{"compound": "RuSn2", "space_group": "I4/mcm", "system": "Cd substituting for Ru, 1 in 8", "method": "PET-OMat-S (machine-learned potential)", "substitution energy [eV]": 0.55}
{"compound": "CuAu3", "space_group": "Pm-3m", "system": "germanium-for-copper substitution (GeCu), site fraction 1/8", "method": "SCAN+rVV10", "remark": "doubtful: it includes the strain energy of another functional's geometry", "substitution energy [eV]": 0.81}
{"compound": "PtZnLa2O6", "space_group": "C2/m", "system": "aluminum-for-zinc substitution (AlZn), site fraction 1/4", "method": "hybrid DFT (HSE06)", "remark": "doubtful: it includes the strain energy of another functional's geometry", "substitution energy [eV]": -2.49}
{"compound": "Ta3NbW8", "space_group": "P3m1", "system": "Zr substituting for Ta (next to 3 Nb and 5 W), 1 in 12", "method": "DFT (r2SCAN)", "substitution energy [eV]": 0.81}
{"compound": "cotunnite hafnium(IV) oxide", "system": "strontium-for-hafnium substitution (SrHf), site fraction 1/16", "method": "DFT-PBEsol", "substitution energy [eV]": 7.08}
{"compound": "ZnPd2Pt5", "space_group": "I4/mmm", "system": "gold-for-platinum substitution (AuPt) (next to 8 Pt and 4 Zn), site fraction 1/25", "method": "DFT-PBEsol", "substitution energy [eV]": 0.53}
{"compound": "In3GaSe4", "space_group": "P-1", "system": "Cd substituting for In (site 3 of 3), 1 in 12", "method": "rVV10", "remark": "doubtful", "substitution energy [eV]": 0.58}
{"compound": "copper zinc tin selenide", "space_group": "I-42m", "system": "hafnium-for-tin substitution (HfSn), site fraction 1/5", "method": "hybrid DFT (HSE06)", "substitution energy [eV]": -2.15}
{"compound": "AlGa4Co", "space_group": "I4/mcm", "system": "tin-for-aluminum substitution (SnAl), site fraction 1/4", "method": "DFT-PBEsol", "substitution energy [eV]": 0.78}
{"compound": "ordered Rb1.5Na0.5WO4", "space_group": "P-3m1", "system": "tantalum-for-tungsten substitution (TaW), site fraction 1/6", "method": "DFT-PBEsol", "remark": "doubtful: two programs disagree under PBEsol", "substitution energy [eV]": 1.42}
{"compound": "AgY5Mg4", "space_group": "P4/mmm", "system": "lanthanum-for-yttrium substitution (LaY) (site 3 of 3), site fraction 1/20", "method": "DFT-PBEsol", "substitution energy [eV]": 0.12}
{"compound": "ordered Sn0.4Si0.1Ge0.5", "space_group": "Cm", "system": "bismuth-for-tin substitution (BiSn) (site 2 of 4), site fraction 1/12", "method": "SOGGA", "remark": "doubtful: it includes the strain energy of another functional's geometry", "substitution energy [eV]": 0.90}
{"compound": "Cs2MgCdP2", "space_group": "P-4m2", "system": "Ag substituting for Cd, 1 in 8", "method": "DFT (LDA)", "substitution energy [eV]": 0.94}
{"compound": "ZnCrAlS4", "space_group": "Imma", "system": "Ga substituting for Al, 1 in 4", "method": "hybrid DFT (HSE06)", "substitution energy [eV]": 1.52}
{"compound": "Sr3TaAl2O9", "space_group": "P-3m1", "system": "Ca substituting for Sr (site 2 of 2), 1 in 9", "method": "hybrid DFT (HSE06)", "substitution energy [eV]": 0.16}
{"compound": "Ga4N2AsSb", "space_group": "P-4m2", "system": "tellurium-for-antimony substitution (TeSb), site fraction 1/4", "method": "PET-OMat-S (machine-learned potential)", "substitution energy [eV]": -0.17}
{"compound": "TiNb2Ga4", "space_group": "I4/mmm", "system": "V substituting for Ti, 1 in 4", "method": "r2SCAN+D3(BJ)", "substitution energy [eV]": 1.24}
{"compound": "SnGe2", "space_group": "I-4m2", "system": "antimony-for-germanium substitution (SbGe) (next to 4 Sn), site fraction 1/20", "method": "rev-vdW-DF2", "remark": "doubtful: it includes the strain energy of another functional's geometry", "substitution energy [eV]": 0.26}
{"compound": "fluorite calcium difluoride", "system": "tellurium-for-calcium substitution (TeCa), site fraction 1/8", "method": "AM05", "remark": "doubtful: it includes the strain energy of another functional's geometry", "substitution energy [eV]": 9.55}
{"compound": "Ca3Au8Si3", "space_group": "P-1", "system": "Cu substituting for Au (site 4 of 4), 1 in 16", "method": "DFT (r2SCAN)", "remark": "doubtful: it includes the strain energy of another functional's geometry", "substitution energy [eV]": 0.20}
{"compound": "Sn4AuK3", "space_group": "Pmmn", "system": "bismuth-for-tin substitution (BiSn) (site 2 of 2), site fraction 1/16", "method": "hybrid DFT (HSE06)", "substitution energy [eV]": 0.19}
{"compound": "hexagonal zinc monoselenide", "system": "carbon-for-selenium substitution (CSe), site fraction 1/18", "method": "optPBE-vdW", "remark": "doubtful", "substitution energy [eV]": 5.42}
{"compound": "Ca4Pd3Sb8", "space_group": "P-4m2", "system": "Cd substituting for Pd (site 2 of 3), 1 in 6", "method": "DFT (LDA)", "remark": "doubtful: it includes the strain energy of another functional's geometry", "substitution energy [eV]": 0.97}
{"compound": "InIr4Ti3", "space_group": "P4/mmm", "system": "mercury-for-indium substitution (HgIn), site fraction 1/4", "method": "DFT-PBEsol", "substitution energy [eV]": 0.78}
{"compound": "Al4RhYGe2", "space_group": "R-3m", "system": "cobalt-for-rhodium substitution (CoRh), site fraction 1/4", "method": "DFT-PBEsol", "substitution energy [eV]": 1.06}
{"compound": "YPtSn", "space_group": "P31m", "system": "La substituting for Y, 1 in 9", "method": "PET-MAD-S 1.6 (machine-learned potential)", "substitution energy [eV]": 0.22}
{"compound": "Re2SSe3", "space_group": "P-1", "system": "P substituting for Se (site 2 of 3), 1 in 18", "method": "MS-B86bl", "remark": "doubtful: it includes the strain energy of another functional's geometry", "substitution energy [eV]": 0.97}
{"compound": "Pt2SnSSe5", "space_group": "P3m1", "system": "tellurium-for-sulfur substitution (TeS), site fraction 1/4", "method": "rVV10", "substitution energy [eV]": 0.01}
{"compound": "G-phase Al12Mn", "system": "ruthenium-for-manganese substitution (RuMn), site fraction 1/4", "method": "SevenNet-l3i5 (machine-learned potential)", "substitution energy [eV]": -1.08}
{"compound": "Pd6SiSb2", "space_group": "P31m", "system": "Pb substituting for Sb, 1 in 12", "method": "DFT (r2SCAN)", "substitution energy [eV]": 0.17}
{"compound": "beta-plumbous oxide", "space_group": "Pbcm", "system": "silicon-for-lead substitution (SiPb), site fraction 1/16", "method": "rev-vdW-DF2", "remark": "doubtful: it includes the strain energy of another functional's geometry", "substitution energy [eV]": -0.94}
{"compound": "Mg2RuGa", "space_group": "P63/mmc", "system": "Ag substituting for Ru, 1 in 8", "method": "AM05", "remark": "doubtful: it includes the strain energy of another functional's geometry", "substitution energy [eV]": -0.08}